Formula & Symmetry & Case & Functional & Remark & Result \\
\hline
GePd$_2$Si & Pmn2$_1$ & (001)-plane biaxial strain: -0.75% & MACE-MPA-0 (machine-learned potential) & - & E(ε) − E(0) 0.889 meV per atom; half-trace of the in-plane stress tensor (compression negative) -1.238 GPa \\
rocksalt FK & - & (001)-plane biaxial strain: +2.4% & r2SCAN+D3(BJ) & - & E(ε) − E(0) 4.802 meV per atom; half-trace of the in-plane stress tensor (compression negative) 1.917 GPa \\
MgSnO2 & Imma & -3.6% uniaxial strain along [010] & PET-OMAD-S+D3(BJ) (machine-learned potential) & - & E(ε) − E(0) 13.13 meV per atom; uniaxial stress (tension positive) -7.418 GPa \\
Ni2Cu3 & C2/m & -1.2% biaxial strain in the (001) plane & EAM (force field) & - & E(ε) − E(0) 2.381 meV per atom; half-trace of the in-plane stress tensor (compression negative) -2.803 GPa \\
AsClMgZn & - & free-standing 2D crystal, biaxial in-plane strain ε = +0.5% & GGA-PBE & - & E(ε) − E(0) 0.211 meV per atom; average in-plane stress (tensile positive) 0.412 N/m \\
RbLaTa2O7 & P4/mmm & +3% biaxial strain in the (110) plane, other dimensions held & GGA-PBEsol & - & E(ε) − E(0) 13.55 meV per atom; half-trace of the in-plane stress tensor (compression negative) 4.709 GPa \\
CuIn$_2$Sn$_2$ & C2/c & -4.5% uniaxial strain parallel to [010] & MACE-MPA-0 (machine-learned potential) & - & E(ε) − E(0) 6.069 meV per atom; uniaxial stress (tension positive) -1.767 GPa \\
Cd$_2$STe & P3m1 & +1% [11$\bar{2}$0] uniaxial strain, lateral dimensions fixed & PET-OMAD-S+D3(BJ) (machine-learned potential) & - & E(ε) − E(0) 0.636 meV per atom; uniaxial stress (tension positive) 0.703 GPa \\
Hf$_4$S$_3$SeTe$_4$ & - & free-standing 2D crystal, biaxial in-plane strain ε = -2% & MACE-MPA-0 (machine-learned potential) & - & E(ε) − E(0) 6.574 meV per atom; average in-plane stress (tensile positive) -1.272 N/m \\
As$_2$GaIn & Cm & +2.4% [100] uniaxial strain, lateral dimensions fixed & MACE-MPA-0 (machine-learned potential) & - & E(ε) − E(0) 4.450 meV per atom; uniaxial stress (tension positive) 2.171 GPa \\
MnFe2PdNi8 & P4mm & +0.75% uniaxial strain along [001] & PET-OMat-S (machine-learned potential) & - & E(ε) − E(0) 0.270 meV per atom; uniaxial stress (tension positive) 1.031 GPa \\
Sn & Fm-3m & +1.2% uniaxial strain along [111] & LDA & doubtful: the k-mesh, or the interpolation on it, may be too coarse & E(ε) − E(0) -0.965 meV per atom; uniaxial stress (tension positive) -0.640 GPa \\
CuW & P4/nmm & (100)-plane biaxial strain: +1.6% & PET-MAD-S 1.6 (machine-learned potential) & - & E(ε) − E(0) 6.181 meV per atom; half-trace of the in-plane stress tensor (compression negative) 4.289 GPa \\
Mo$_3$Ta$_2$W & Amm2 & [001]–[100] shear strain: +2.25% & SevenNet-l3i5 (machine-learned potential) & - & E(ε) − E(0) 1.403 meV per atom; shearing stress 1.199 GPa \\
SSeW & P$\bar{3}$m1 & (0001)-plane biaxial strain: -1.5% & PET-OMat-S+D3(BJ) (machine-learned potential) & - & E(ε) − E(0) 6.696 meV per atom; half-trace of the in-plane stress tensor (compression negative) -3.899 GPa \\
Cs$_4$S$_5$V$_2$ & Cm & (010)-plane biaxial strain: -2.4% & PET-OMat-S (machine-learned potential) & - & E(ε) − E(0) 2.923 meV per atom; half-trace of the in-plane stress tensor (compression negative) -0.418 GPa \\
B2NP & R3m & -0.75% biaxial strain in the (0001) plane & PET-OMAD-S (machine-learned potential) & - & E(ε) − E(0) 1.462 meV per atom; half-trace of the in-plane stress tensor (compression negative) -3.598 GPa \\
Ge$_2$N$_2$O & Cmc2$_1$ & +3% biaxial strain parallel to (001), zero out-of-plane strain & PET-OMAD-S (machine-learned potential) & - & E(ε) − E(0) 15.67 meV per atom; half-trace of the in-plane stress tensor (compression negative) 6.292 GPa \\
GeMg$_2$O$_6$Ti & R3 & (10$\bar{1}$0)-plane biaxial strain: -1.6% & MACE-MPA-0 (machine-learned potential) & - & E(ε) − E(0) 4.918 meV per atom; half-trace of the in-plane stress tensor (compression negative) -4.849 GPa \\
Na2PtO2 & Immm & +1.5% uniaxial strain along [001], other dimensions held & GGA-PBEsol & - & E(ε) − E(0) 0.824 meV per atom; uniaxial stress (tension positive) 1.723 GPa \\
Na2H2OS & Pm & +1.6% uniaxial strain along [001], other dimensions held & LDA & - & E(ε) − E(0) 0.319 meV per atom; uniaxial stress (tension positive) 0.609 GPa \\
BiLiO$_2$ & P4mm & +4.5% biaxial strain parallel to (100), zero out-of-plane strain & vdW-DF2 & - & E(ε) − E(0) 11.39 meV per atom; half-trace of the in-plane stress tensor (compression negative) 2.389 GPa \\
Y2InGaO6 & R3 & +4.5% shear strain between [1-100] and [0001] & GGA-PBEsol & - & E(ε) − E(0) 4.967 meV per atom; shearing stress 2.711 GPa \\
nitratine (NaNO3) & R-3c & +1.5% biaxial strain in the (0001) plane, other dimensions held & GGA-PBEsol & - & E(ε) − E(0) 0.757 meV per atom; half-trace of the in-plane stress tensor (compression negative) 1.176 GPa \\
FeMnNi$_3$Pd$_3$ & Amm2 & +0.75% uniaxial strain parallel to [010] & MACE-MPA-0 (machine-learned potential) & - & E(ε) − E(0) 0.319 meV per atom; uniaxial stress (tension positive) 1.039 GPa \\
C15 TaV2 & Fd-3m & +1.6% uniaxial strain along [111] & PET-OMat-S (machine-learned potential) & - & E(ε) − E(0) 1.202 meV per atom; uniaxial stress (tension positive) 1.653 GPa \\
alpha-O$_3$W & P4/nmm & -3% biaxial strain parallel to (001), zero out-of-plane strain & GGA-PBE & - & E(ε) − E(0) 42.65 meV per atom; half-trace of the in-plane stress tensor (compression negative) -16.86 GPa \\
ZnCd5Te6 & P31m & +2% biaxial strain in the (0001) plane, other dimensions held & PET-MAD-S 1.6 (machine-learned potential) & - & E(ε) − E(0) 7.153 meV per atom; half-trace of the in-plane stress tensor (compression negative) 1.627 GPa \\
Na2Zn2CSe & P4mm & +3% uniaxial strain along [110] & PBE+D3(BJ) & - & E(ε) − E(0) 4.431 meV per atom; uniaxial stress (tension positive) 2.784 GPa \\
AgF$_6$Na$_5$ & P2/m & +2.4% uniaxial strain parallel to [100] & GGA-PBE & - & E(ε) − E(0) 1.237 meV per atom; uniaxial stress (tension positive) 1.403 GPa \\
MgO$_4$Zn$_3$ & P3m1 & +1% biaxial strain parallel to (0001), zero out-of-plane strain & PBEsol+D3 & - & E(ε) − E(0) 2.379 meV per atom; half-trace of the in-plane stress tensor (compression negative) 3.062 GPa \\
LaOBiS2 & P4/nmm & -0.75% uniaxial strain along [110] & PBE+D3(BJ) & - & E(ε) − E(0) 0.593 meV per atom; uniaxial stress (tension positive) -1.132 GPa \\